{"compound": "V2Na2O5F2", "space_group": "C2/c, monoclinic", "method": "PBE+U", "energy of formation [eV per atom]": -2.53}
{"compound": "NiCoBa2Te4", "space_group": "P4mm, tetragonal", "method": "SevenNet-l3i5 (machine-learned potential)", "elastic constant C44 [GPa]": 7.75, "Poisson's ratio (Hill average)": 0.341, "longitudinal speed of sound in a polycrystal [km/s]": 2.885, "transverse speed of sound in a polycrystal [km/s]": 1.417, "elastic Debye temperature [K]": 153.4}
{"compound": "Zn2NiFe2Y", "space_group": "P6/mmm, hexagonal", "method": "DFT-PBE", "largest spin moment on one atom [μB]": 2.280}
{"compound": "PbCd2MgO4", "space_group": "Amm2, orthorhombic", "method": "DFT-PBE", "mean electron mass [electron masses]": 0.72}
{"compound": "CuSiSb2", "space_group": "P4/mmm, tetragonal", "system": "under an applied pressure of 4 GPa", "method": "AM05", "remark": "doubtful", "mean Fermi velocity [10⁵ m/s]": 10.27}
{"compound": "Ruddlesden-Popper dibarium stannate", "system": "-3.6% (001) biaxial strain", "method": "DFT-PBE", "calculated band gap [eV]": 2.78}
{"compound": "Ru2Ba2N3F3", "space_group": "Fmm2, orthorhombic", "system": "uniaxial strain ∥ [100]: -1.6%", "method": "DFT (LDA)", "density of states within about 0.2 eV of the Fermi level [states/eV per atom]": 0.186}
{"compound": "rock-salt YP", "space_group": "Fm-3m", "method": "DFT (LDA)", "density of states within about 0.2 eV of the Fermi level [states/eV per atom]": 0.114}
{"compound": "InBP2", "space_group": "P-4m2, tetragonal", "system": "+1% (001) biaxial strain", "method": "DFT-PBE", "energy relative to the unstrained cell [meV/atom]": 1.596, "mean in-plane stress, positive in tension [GPa]": 1.567}
{"compound": "NaPb", "space_group": "P4/mmm", "method": "DFT-PBEsol", "lattice constant a [Å]": 3.330, "lattice constant c [Å]": 4.955, "density [g/cm³]": 6.956, "mean distance to the nearest neighbour [Å]": 3.330}
{"compound": "AlAgKF5", "space_group": "Pmmm, orthorhombic", "system": "sheared by +3.38% between the [001] and [100] axes", "method": "PBE+D3", "energy relative to the unstrained cell [meV/atom]": 0.804, "shear stress [GPa]": 0.306}
{"compound": "NiPdPt2Si4", "space_group": "Pm, monoclinic", "method": "MACE-MPA-0 (machine-learned potential)", "lowest optical phonon at the zone centre (negative if imaginary) [cm⁻¹]": 56.21}